1. Al(OH)2(H2O)-NHAl(OH)2(H2O) + HF2⁻ + NH4⁺ reaction (aqueous, Al-N cleavage, AlN cluster model), via initial addition of the incoming ligand to the metal, 1 M etchant as a preformed complex, 3 added explicit waters: B3LYP-D4/C-PCM (remark: this method missed its lab check; the metal has fewer neighbors than in many solids, so may react far more easily than its film; the metal may hold too few waters; ωB97M-V's barriers on metals are below measured ones; forms with a further bridge, which can be much lower, were left out) Gibbs free energy rise ΔG (25 °C, between the two barrier-defining points of ωB97M-V) 52.3 kJ mol⁻¹